At the MACE-MPA-0 (machine-learned potential) level, Mn3Co6Ga2Si in I4/mmm (+1% biaxial strain in the (001) plane, other dimensions held) shows an energy relative to the unstrained cell of 2.775 meV/atom and a mean in-plane stress, positive in tension of 3.749 GPa.
At the PET-MAD-S 1.6 (machine-learned potential) level, HfSiO4 in I41/amd (+3.6% uniaxial strain along [100]) shows an energy relative to the unstrained cell of 15.31 meV/atom and a uniaxial stress, positive in tension of 12.00 GPa.
At the PET-OMAD-S (machine-learned potential) level, a 2D sheet of GeBi$_{2}$Te$_{4}$ (strained +6% along both in-plane axes) shows an energy relative to the unstrained cell of 34.10 meV/atom and a mean in-plane stress, positive in tension of 3.656 N/m.
According to MACE-MPA-0 (machine-learned potential), ordered W$_{0.8}$Mo$_{0.2}$N in #187 (+1% strain applied along the [0001] axis) has an energy relative to the unstrained cell of 2.552 meV/atom and a uniaxial stress, positive in tension of 8.258 GPa.
At the r2SCAN level, ordered Mg$_{0.5}$Cd$_{0.5}$S$_{0.5}$Te$_{0.5}$ in #156 (biaxial ε$_{∥}$ = +3%, (0001) plane) shows an energy relative to the unstrained cell of 11.54 meV/atom and a mean in-plane stress, positive in tension of 2.116 GPa.
At the PBEsol level, a 2D sheet of W$_{2}$MoS$_{3}$Se$_{3}$ (+1.2% in-plane uniaxial strain perpendicular to the shortest lattice vector) shows an energy relative to the unstrained cell of 1.548 meV/atom and a uniaxial stress, positive in tension of 1.505 N/m.
According to rev-vdW-DF2, ordered W$_{0.5}$Mo$_{0.5}$SSe in #156 (biaxial ε$_{∥}$ = -1.2%, (0001) plane) has an energy relative to the unstrained cell of 4.402 meV/atom and a mean in-plane stress, positive in tension of -3.091 GPa.
According to rev-vdW-DF2, PbSnBr$_{2}$I$_{2}$ in #6 (biaxial ε$_{∥}$ = +1.6%, (001) plane) has an energy relative to the unstrained cell of 1.584 meV/atom and a mean in-plane stress, positive in tension of 0.417 GPa.
At the PET-OMat-S (machine-learned potential) level, Ti$_{2}$Nb$_{2}$CoRu$_{3}$ in #69 (biaxial ε$_{∥}$ = -1.5%, (100) plane) shows an energy relative to the unstrained cell of 5.480 meV/atom and a mean in-plane stress, positive in tension of -3.769 GPa.
At the PBEsol level, a 2D sheet of PtSe$_{2}$ (strained +1.5% along both in-plane axes) shows an energy relative to the unstrained cell of 4.676 meV/atom and a mean in-plane stress, positive in tension of 1.382 N/m.
At the MEAM (force field) level, Mn2Fe5 in R-3m (+3% uniaxial strain along [0001]) shows an energy relative to the unstrained cell of 6.119 meV/atom and a uniaxial stress, positive in tension of 5.448 GPa.
At the PET-OMat-S (machine-learned potential) level, CeYCo$_{6}$B$_{4}$ in #191 (biaxial ε$_{∥}$ = -3%, (0001) plane) shows an energy relative to the unstrained cell of 20.69 meV/atom and a mean in-plane stress, positive in tension of -11.03 GPa.
According to PBEsol, Cs$_{2}$Ni$_{3}$P$_{2}$I$_{2}$ in #42 (biaxial ε$_{∥}$ = -0.5%, (100) plane) has an energy relative to the unstrained cell of 0.172 meV/atom and a mean in-plane stress, positive in tension of -0.147 GPa.
At the PET-MAD-S 1.6 (machine-learned potential) level, wurtzite LiBr (-4.5% [1$\bar{1}$00] uniaxial strain, lateral dimensions fixed) shows an energy relative to the unstrained cell of 4.720 meV/atom and a uniaxial stress, positive in tension of -1.394 GPa.
According to PET-OMAD-S (machine-learned potential), RbAlO$_{2}$ in #227 (biaxially strained by +2.4% in the (001) plane, cell otherwise fixed) has an energy relative to the unstrained cell of 10.97 meV/atom and a mean in-plane stress, positive in tension of 4.257 GPa.
According to PET-OMAD-S+D3(BJ) (machine-learned potential), WMo3S8 in Pmm2 (+1% biaxial strain in the (010) plane) has an energy relative to the unstrained cell of 3.064 meV/atom and a mean in-plane stress, positive in tension of 2.948 GPa.